When Mo replacing Ru at the coincidence interface of RuAl(110) with O-terminated α-quartz SiO<sub>2</sub>(0001) (energetically preferred site, 1.26 nm² of interface per solute atom, 10:6 surface cells matched at 0°, mismatch strain of 1.1% and -1% taken up by SiO<sub>2</sub>) is calculated with r2SCAN (remark: an idealized interface, with no sites tried inside the SiO2; the partner has distorted; may not be fully relaxed; the host has moments that may be an artifact; the interface was relaxed in a higher electronic state), the distance between the molybdenum solute and its closest ruthenium neighbor is 2.40 Å, the distance between the molybdenum solute and its closest aluminum neighbor is 2.94 Å, the Bader charge on the Mo solute atom is 0.86 e, the local magnetic moment of the Mo solute from Hirshfeld analysis is 0.03 μ_B and the Voronoi volume of the Mo solute is 14.6 Å³.